formula, case, functional, remark, "base-10 logarithm of the reaction probability per incident gas molecule at 300 °C, if not blocked by the layer"
CH3OH(ads) → CH3O(ads) + H(ads) on Ir(211) at a CO precoverage of 9.1 nm⁻², in-plane cell area 1.09 nm², harmonic transition-state theory on rev-vdW-DF2, this method missed its lab check on clean surfaces' barriers; any barrier to entering the layer is left out, -4.3
the reaction Rh(hfac)(CO)2* → Rh(CO)2* + hfac* on Rh(111) precovered with 7.6 O per nm², "1.57 nm² cell, hfac: hexafluoroacetylacetonate", harmonic transition-state theory on r²SCAN+rVV10//rev-vdW-DF2, "the same calculation in rev-vdW-DF2 missed its lab check on clean surfaces' barriers; the layer has a lower arrangement that the search missed; the barrier may be too high, as the path starts above the reactants' lowest state; the layer rearranges into a higher form than its reference, and a lower one may exist; the search may have missed a lower arrangement of the layer; the slab's lower magnetic state isn't used; may be too fast, as any rise to the separated fragments isn't counted", -6.5
the reaction N2H4* → 2 NH2* on Mo(110) precovered with 1.8 CH2CHCHCH2 per nm², 1.12 nm² cell, harmonic transition-state theory on RPBE//rev-vdW-DF2, the layer has a lower arrangement that the search missed; any barrier to entering the layer is left out, -1.7
the reaction CO2* → CO* + O* on Ru(10-15) precovered with 8.9 CO per nm², 1.35 nm² cell, harmonic transition-state theory on RPBE//rev-vdW-DF2, "the layer rearranges into a higher form than its reference, and a lower one may exist; the search may have missed a lower arrangement of the layer; any barrier to entering the layer is left out", -18.5